| formula | symmetry | case | theory | result |
|---|---|---|---|---|
| cubic Ta2Sr2O7 | Fd-3m | - | DFT (r2SCAN) | E_f -3.27 eV per atom |
| Zr4FePt | I422 | - | DFT (r2SCAN) | largest site-resolved magnetic moment 2.56 μB; magnetisation μ0M 0.22 T; magnitude of the spin polarisation P at the Fermi energy 22 %; E(lowest non-FM order) − E(FM) 12 meV per magnetic atom |
| hexagonal Ir3SmB2 | P6/mmm | - | DFT (r2SCAN) | bulk modulus 258 GPa |
| SrNi3Ge2 | P63/mmc | (0001) surface | DFT (r2SCAN) | H2S adsorption energy ΔE_ads in the molecular state from r2SCAN -0.69 eV |